Crystal, Symmetry, Theory, Result, observed
dilithium carbonate, Cc, r2SCAN0, enthalpy of formation -2.0 eV atom⁻¹, Li2CO3 (C2/c): formation enthalpy -1215.9 kJ/mol (298 K)
Ca2LaRuO6, Cmc2_1, r2SCAN meta-GGA, cell volume per atom 15 Å3/atom, -
digallium pentatelluride, I4/m, r2SCAN+D4, enthalpy of formation -0.3 eV atom⁻¹, -
BaZnSbF, P4/nmm, HSE06 hybrid DFT, electronic band gap at the HSE06 level 0.13 eV, -